Calculated properties

With GGA-PBEsol, we obtain for tetragonal Y₆Ru₄ZnCd [P4/mmm, no. 123] (uniaxially strained by -2.25% along [001]) (remark: doubtful) an energy relative to the unstrained cell of 2.342 meV/atom. Calculations on hexagonal delafossite ScCuO₂ (uniaxially strained by -0.75% along [0001]) with MACE-MPA-0 (machine-learned potential) yield an energy relative to the unstrained cell of 0.621 meV/atom and a uniaxial stress, positive in tension of -2.043 GPa. Calculations on Pt4GeTe5 [R-3m] (+2.4% biaxial strain in the (11-20) plane, other dimensions held) with PET-OMat-S (machine-learned potential) yield an energy relative to the unstrained cell of 14.30 meV/atom and a mean in-plane stress, positive in tension of 3.966 GPa. With r²SCAN+D3(BJ), we obtain for orthorhombic HgCl₂ (mercury(II) chloride) [Pnma, no. 62] (+3% biaxial strain parallel to (100)) an energy relative to the unstrained cell of 3.322 meV/atom and a mean in-plane stress, positive in tension of 0.734 GPa. With MACE-MPA-0 (machine-learned potential), we obtain for monoclinic RuCo₆ [C2/m, no. 12] (-0.5% biaxial strain parallel to (100)) an energy relative to the unstrained cell of 0.576 meV/atom and a mean in-plane stress, positive in tension of -1.639 GPa. Calculations on hexagonal SrAg₄Zn [P6̄m2, no. 187] (+2% biaxial strain parallel to (0001)) with r²SCAN+SOC yield an energy relative to the unstrained cell of 5.125 meV/atom and a mean in-plane stress, positive in tension of 1.833 GPa. With MACE-MPA-0 (machine-learned potential), we obtain for AgAu5In4Sb4 [P-1] (+1.5% biaxial strain in the (100) plane) an energy relative to the unstrained cell of 2.025 meV/atom and a mean in-plane stress, positive in tension of 0.859 GPa. With vdW-DF-cx, we obtain for trigonal Pt₂In₃ [P3̄m1, no. 164] (uniaxially strained by -4.5% along [0001]) (remark: doubtful) an energy relative to the unstrained cell of 20.03 meV/atom. With GGA-PBEsol, we obtain for Cu2ZnSnS4 [I-4] (+2.4% biaxial strain in the (110) plane) an energy relative to the unstrained cell of 9.132 meV/atom and a mean in-plane stress, positive in tension of 3.179 GPa. With GGA-PBEsol, we obtain for WMoRu5Ag [Amm2] (+0.8% biaxial strain in the (001) plane) an energy relative to the unstrained cell of 2.919 meV/atom and a mean in-plane stress, positive in tension of 4.338 GPa. With PET-OMat-S (machine-learned potential), we obtain for monoclinic Y₂C₃N₆ [C2/m, no. 12] (+2.4% biaxial strain parallel to (001)) an energy relative to the unstrained cell of 6.880 meV/atom and a mean in-plane stress, positive in tension of 3.456 GPa. Calculations on tetragonal SrO₂ (strontium peroxide) [I4/mmm, no. 139] (uniaxially strained by -2% along [100]) with r²SCAN+SOC yield an energy relative to the unstrained cell of 2.664 meV/atom and a uniaxial stress, positive in tension of -3.039 GPa. Calculations on rhombohedral ZnMn₂TiO₆ [R3, no. 146] (+1.5% biaxial strain parallel to (0001)) with PET-OMat-S (machine-learned potential) yield an energy relative to the unstrained cell of 4.723 meV/atom and a mean in-plane stress, positive in tension of 4.618 GPa. Calculations on orthorhombic Lu₂ZnNi₂ [Immm, no. 71] (uniaxially strained by -3% along [100]) with PET-OMat-S (machine-learned potential) yield an energy relative to the unstrained cell of 4.024 meV/atom and a uniaxial stress, positive in tension of -2.205 GPa. With r²SCAN+rVV10, we obtain for monoclinic Sn₄Se₃SC₄N₄F₄ [Pm, no. 6] (+0.75% biaxial strain parallel to (001)) an energy relative to the unstrained cell of 0.182 meV/atom and a mean in-plane stress, positive in tension of 0.256 GPa. Calculations on HfSiO4 [I41/amd] (+1% biaxial strain in the (001) plane) with MACE-MPA-0 (machine-learned potential) yield an energy relative to the unstrained cell of 2.517 meV/atom and a mean in-plane stress, positive in tension of 3.546 GPa. Calculations on monoclinic Ti₃Nb₂C₄ [C2/m, no. 12] (-2.4% biaxial strain parallel to (010)) with PET-OMat-S (machine-learned potential) yield an energy relative to the unstrained cell of 20.65 meV/atom and a mean in-plane stress, positive in tension of -12.10 GPa. Calculations on ZrCoGe [Pnma] (+1% uniaxial strain along [010]) with PET-OMAD-S (machine-learned potential) yield an energy relative to the unstrained cell of 0.610 meV/atom and a uniaxial stress, positive in tension of 1.335 GPa. With PET-MAD-S 1.6 (machine-learned potential), we obtain for hexagonal HfCo₆Ge₆ [P6/mmm, no. 191] (+0.8% biaxial strain parallel to (101̄0)) an energy relative to the unstrained cell of 1.947 meV/atom and a mean in-plane stress, positive in tension of 2.995 GPa. Calculations on monoclinic Ba₃Ag₃AuIn₂ [Cm, no. 8] (+0.5% biaxial strain parallel to (100)) with PET-OMat-S (machine-learned potential) yield an energy relative to the unstrained cell of 0.237 meV/atom and a mean in-plane stress, positive in tension of 0.253 GPa. With PET-OMat-S (machine-learned potential), we obtain for orthorhombic Zr₃PbC [Cmcm, no. 63] (+0.8% biaxial strain parallel to (010)) an energy relative to the unstrained cell of 1.205 meV/atom and a mean in-plane stress, positive in tension of 1.281 GPa. Calculations on KSbI4 [C2/m] (-0.75% biaxial strain in the (100) plane) with MACE-MPA-0+D3(BJ) (machine-learned potential) yield an energy relative to the unstrained cell of 0.341 meV/atom and a mean in-plane stress, positive in tension of -0.173 GPa. Calculations on pyrochlore Bi2Sn2O7 [Fd-3m] (-2% biaxial strain in the (110) plane) with PET-OMAD-S (machine-learned potential) yield an energy relative to the unstrained cell of 9.338 meV/atom and a mean in-plane stress, positive in tension of -5.590 GPa. With CHGNet 0.3.0 (machine-learned potential), we obtain for tetragonal Hf₅N₄ [I4/m, no. 87] (-1.2% biaxial strain parallel to (110)) an energy relative to the unstrained cell of 3.856 meV/atom and a mean in-plane stress, positive in tension of -3.846 GPa. Calculations on rhombohedral ordered Hf₀.₂Ti₀.₈C [R3̄m, no. 166] (uniaxially strained by -3% along [112̄0]) with PET-OMat-S (machine-learned potential) yield an energy relative to the unstrained cell of 12.12 meV/atom and a uniaxial stress, positive in tension of -12.29 GPa. Calculations on monoclinic Cd₃Zn₄SSe₆ [Cm, no. 8] (uniaxial strain ∥ [010]: +1.5%, transverse dimensions constant) with Stillinger-Weber (force field) yield an energy relative to the unstrained cell of 1.986 meV/atom and a uniaxial stress, positive in tension of 1.726 GPa. With MEAM (force field), we obtain for orthorhombic V₅Co [Cmmm, no. 65] (+0.75% biaxial strain parallel to (001)) an energy relative to the unstrained cell of 1.073 meV/atom and a mean in-plane stress, positive in tension of 1.715 GPa. With r²SCAN, we obtain for double perovskite strontium aluminum niobate (uniaxially strained by +1.2% along [111]) an energy relative to the unstrained cell of 1.631 meV/atom and a uniaxial stress, positive in tension of 3.674 GPa. With r²SCAN, we obtain for TiRh7 [Fm-3m] (+2% biaxial strain in the (110) plane, other dimensions held) (remark: doubtful) an energy relative to the unstrained cell of 21.20 meV/atom. With PET-OMat-S (machine-learned potential), we obtain for NpCuPO [P4/nmm] (+0.8% uniaxial strain along [001]) an energy relative to the unstrained cell of 0.311 meV/atom and a uniaxial stress, positive in tension of 0.901 GPa. With r²SCAN+D3(BJ), we obtain for monoclinic S (sulphur) [P2₁/c, no. 14] (-3.6% biaxial strain parallel to (100)) an energy relative to the unstrained cell of 4.419 meV/atom and a mean in-plane stress, positive in tension of -0.785 GPa. With r²SCAN, we obtain for orthorhombic RuGa₂ [Fddd, no. 70] (-0.5% biaxial strain parallel to (001)) an energy relative to the unstrained cell of 0.813 meV/atom and a mean in-plane stress, positive in tension of -1.575 GPa.